{"compound": "monoclinic HfO₂", "space_group": "P2₁/c", "system": "complex of zirconium substituting for hafnium and nitrogen substituting for oxygen, charge 0, spin 1/2, on the O site with 3 Hf at a mean 2.08 Å, about C1 symmetry, nucleus: Hf with 6 O at 2.04 to 2.23 Å and 1 N at 2.10 Å, 2.1 Å from the atom with the most spin", "method": "DFT-HSE06", "remark": "this charge is never the stable one; the isotropic part lacks core polarization", "¹⁷⁷Hf A-tensor eigenvalue of smallest magnitude [MHz]": -22.3, "¹⁷⁷Hf A-tensor eigenvalue of intermediate magnitude [MHz]": -24.0, "largest-magnitude principal value of the ¹⁷⁷Hf hyperfine tensor [MHz]": -25.7}